- tetragonal strontium chromate(VI) (SrCrO₄) (No. 88): r²SCAN formation enthalpy -2.5 eV per atom [experimental value: SrCrO4 (monoclinic, P21/c): formation enthalpy -1435 kJ/mol]
- hexagonal GdZnSi (No. 187): r²SCAN+rVV10 formation enthalpy -0.7 eV per atom
- monoclinic Zr₉SnO₂₀ (No. 12): r²SCAN formation enthalpy -3.5 eV per atom
- BaCu2Ga2 (I4/mmm): r²SCAN formation enthalpy -0.3 eV per atom